First-principles data

GaVO₄ (P2/c, monoclinic); TPSSh; calculated direct band gap: 2.390 eV
ScHfRuFe (F-43m, cubic); r2SCAN (remark: without LO-TO splitting); highest phonon wavenumber at q = 0 (without LO–TO splitting): 262 1/cm